* (0001) surface of α-Al2O3 with 10.2 HF per nm² adsorbed on the clean surface, 1.37 nm² supercell: r2SCAN+rVV10 (remark: a rebuilt layer, which a real surface needn't reach; from a provisional projection) ⟨ICOHP⟩ of intact O–Al back bonds, before modification, surface O sites taking up 1 added H -5.61 eV, average O-Al back-bond ICOHP after surface modification (unbroken bonds, surface O with 1 added H) -4.49 eV
* Br-covered Al(110) at a coverage of 13.3 Br atoms/nm², starting from the clean surface, 0.90 nm² supercell: r2SCAN+rVV10 (remark: a rebuilt layer, which a real surface needn't reach; from a provisional projection) mean ICOHP in the starting surface of the aluminum–aluminum back bonds that remain intact, surface Al subsequently bonded to 1 added Br -2.15 eV, final-state average ICOHP of the unbroken back bonds to Al of surface Al atoms having 1 added Br neighbors -2.32 eV
* Cl adsorbed on clean AlN(10-10), coverage 8.6 nm⁻², 0.93 nm² supercell: r2SCAN+rVV10 (remark: a rebuilt layer, which a real surface needn't reach; from a provisional projection) ⟨ICOHP⟩ of intact N–Al back bonds, before modification, surface N sites taking up 1 added Cl -6.81 eV, average N-Al back-bond ICOHP after surface modification (unbroken bonds, surface N with 1 added Cl) -5.35 eV
* N adsorbed on clean RuAl(110), coverage 4.0 nm⁻², 1.00 nm² supercell: r2SCAN+rVV10 (remark: from a provisional projection; r2SCAN+rVV10's magnetism here may be an artefact) ⟨ICOHP⟩ of intact Ru–Al back bonds, before modification, surface Ru sites taking up 1 added N -1.94 eV, average Ru-Al back-bond ICOHP after surface modification (unbroken bonds, surface Ru with 1 added N) -1.70 eV
* N adsorbed on clean NiAl(110), coverage 17.3 nm⁻², 0.92 nm² supercell: r2SCAN+rVV10 (remark: a rebuilt layer, which a real surface needn't reach; from a provisional projection) mean ICOHP in the unmodified structure for the back bonds to Al that remain intact when surface Ni binds 2 added N and is lifted -1.63 eV, bond-averaged ICOHP after modification between a lifted surface Ni bound to 2 added N and the Al neighbours to which it is still back-bonded -0.20 eV